formula  space group  system  functional  result  lab value
mercury zinc selenide HgZn2Se3  No. 71  P = 7.5 GPa  PBEsol  lattice parameter a 3.703 Å; b 5.268 Å; unit-cell parameter c 11.31 Å; crystallographic density Dx 8.555 g/cm³; average nearest-neighbor distance ⟨dNN⟩ 2.565 Å; minimum distance from Se to its nearest neighbors 2.532 Å  -
copper oxide CuO  No. 131  -0.75% biaxial strain parallel to (001)  PBE  lattice parameter a 2.935 Å; unit-cell parameter c 5.209 Å; crystallographic density Dx 5.887 g/cm³; average nearest-neighbor distance ⟨dNN⟩ 1.962 Å; minimum distance from Cu to its nearest neighbors 1.962 Å; first-shell Cu bond distance (max.) 1.962 Å  unstrained CuO (monoclinic, C2/c): density 6.4 g/cm³ (298 K)
ordered Sn0.5625Si0.4375  No. 35  -0.8% biaxial strain parallel to (001)  PBEsol  lattice parameter a 8.471 Å; b 8.474 Å; unit-cell parameter c 12.22 Å; crystallographic density Dx 4.790 g/cm³; average nearest-neighbor distance ⟨dNN⟩ 2.553 Å; minimum distance from Sn to its nearest neighbors 2.573 Å  -
Cd3SiO5  P4/nmm  +1% biaxial strain in the (001) plane  PBEsol  lattice parameter a 6.885 Å; unit-cell parameter c 4.956 Å; crystallographic density Dx 6.296 g/cm³; average nearest-neighbor distance ⟨dNN⟩ 1.903 Å; minimum distance from Cd to its nearest neighbors 2.145 Å; first-shell Cd bond distance (max.) 2.488 Å  unstrained Cd3SiO5 (P4/nmm): a = 6.835, c = 4.954 Å
27R-SiC  R3m  -1.6% uniaxial strain along [1-100]  PBEsol  lattice parameter a 3.046 Å; unit-cell parameter c 68.12 Å; crystallographic density Dx 3.252 g/cm³; average nearest-neighbor distance ⟨dNN⟩ 1.870 Å; minimum distance from Si to its nearest neighbors 1.870 Å; first-shell Si bond distance (max.) 1.894 Å  unstrained SiC (27R, R3m): a = 3.08, c = 68 Å, density 3.21 g/cm³
Au  -  -  PBEsol  lattice parameter a 4.078 Å; crystallographic density Dx 19.29 g/cm³; average nearest-neighbor distance ⟨dNN⟩ 2.883 Å  a = 4.078 Å (fcc, 298 K), density 19.3 g/cm³ (pure)
GaAlNAs  R3m  +0.75% biaxial strain in the (0001) plane  r2SCAN  lattice parameter a 3.617 Å; unit-cell parameter c 17.76 Å; crystallographic density Dx 4.595 g/cm³; average nearest-neighbor distance ⟨dNN⟩ 2.063 Å; minimum distance from Al to its nearest neighbors 1.871 Å; first-shell Al bond distance (max.) 1.871 Å  -
niobium molybdenum selenide NbMoSe4  No. 8  +1.5% [100] uniaxial strain  r2SCAN+D3(BJ)  lattice parameter a 13.00 Å; b 3.386 Å; unit-cell parameter c 5.869 Å; crystallographic density Dx 6.575 g/cm³; average nearest-neighbor distance ⟨dNN⟩ 2.547 Å; minimum distance from Nb to its nearest neighbors 2.570 Å  -
Y2Si2O7  Fd-3m  at 6 GPa  PBEsol  lattice parameter a 9.525 Å; crystallographic density Dx 5.318 g/cm³; average nearest-neighbor distance ⟨dNN⟩ 1.881 Å; average Y-site bond length (2 nearest neighbors) 2.062 Å  Y2Si2O7 (phase not stated) at ambient pressure: density 4.06 g/cm³
ordered Ga0.875Al0.125N  No. 156  +2% biaxial strain parallel to (0001)  PBEsol  lattice parameter a 3.236 Å; unit-cell parameter c 20.45 Å; crystallographic density Dx 5.615 g/cm³; average nearest-neighbor distance ⟨dNN⟩ 1.951 Å; minimum distance from Al to its nearest neighbors 1.899 Å; first-shell Al bond distance (max.) 1.946 Å  -
MoFe  Cmmm  -  PBEsol  lattice parameter a 3.130 Å; b 4.090 Å; unit-cell parameter c 4.124 Å; crystallographic density Dx 9.549 g/cm³; average nearest-neighbor distance ⟨dNN⟩ 2.575 Å  MoFe (P42/mnm): density 9 g/cm³
BaGdMn2O5  P4/mmm  -  PBE+U  lattice parameter a 3.987 Å; unit-cell parameter c 7.853 Å  -